{"compound": "Au1 In1", "space_group": "Pm3̄m, #221", "observed": "Au1 In1 (phase not stated): formation enthalpy = -10.8 kcal/mol (298.15 K)", "method": "r2SCAN meta-GGA", "energy of formation [eV per atom]": -0.11}